| compound | system | method | remark | ZPL (h⁺ capture at q = 0) [eV] | lattice reorganization energy λ (h⁺ capture, initial q = 0) [eV] | mean phonon energy ħω for hole capture at q = 0 [meV] | lower bound on the Huang–Rhys factor S for hole capture in charge state 0 | classical barrier ΔEb for non-radiative hole capture in the 0 charge state [eV] | photoluminescence peak energy for radiative recombination of a valence-band hole with the defect in charge state 0 [eV] |
|---|---|---|---|---|---|---|---|---|---|
| wadsleyite (Mg2SiO4) | Mg interstitial | r2SCAN with HSE06 band edges | further charges may be stable | 5.07 | 2.27 | 76 | 29.8 | 0.87 | 2.80 |